Simulation summary

Formula  Method  Remark  Distance to the closest S atom at the energetically most favorable site [angstrom]  Vertical distance above the outermost atom of the clean surface, at the minimum-energy site [angstrom]  net atomic charge from Bader analysis at the most stable site [e]  Unsigned Hirshfeld spin moment of the adatom in its ground-state adsorption site [Bohr magnetons]
N/1T-SnS₂ monolayer (single adatom)  r2SCAN+rVV10  the adatom is metastable, as it's lower once it enters or rearranges the surface  1.58  0.48  -1.21  0.50